First-principles data

[r2SCAN+U] Ba3FeIr2O9 (space group P63/mmc): single-axis rms displacement u_rms (Ba, 298 K) = 0.083 Å, single-axis rms displacement u_rms (Fe, 298 K) = 0.069 Å, single-axis rms displacement u_rms (Ir, 298 K) = 0.057 Å, single-axis rms displacement u_rms (O, 298 K) = 0.088 Å
[r2SCAN] Li₂SrSiO₄ (space group P3₁21, no. 152): single-axis rms displacement u_rms (Li, 298 K) = 0.100 Å, single-axis rms displacement u_rms (Sr, 298 K) = 0.078 Å, single-axis rms displacement u_rms (Si, 298 K) = 0.063 Å, single-axis rms displacement u_rms (O, 298 K) = 0.082 Å
[r2SCAN+rVV10] Ba₂NCl (space group R3̄m, no. 166): single-axis rms displacement u_rms (Ba, 298 K) = 0.107 Å, single-axis rms displacement u_rms (N, 298 K) = 0.140 Å, single-axis rms displacement u_rms (Cl, 298 K) = 0.131 Å
[r2SCAN+rVV10] Y₅AgSe₈ (space group F4̄3m, no. 216): single-axis rms displacement u_rms (Ag, 298 K) = 0.146 Å, single-axis rms displacement u_rms (Y, 298 K) = 0.115 Å, single-axis rms displacement u_rms (Se, 298 K) = 0.116 Å